First-principles data

Task: estimate the GGA-PBE result for Mg2MoN2F in P-6m2.
Answer: D(E) averaged from about 0.2 eV below to about 0.2 eV above E_F 0.394 states/eV per atom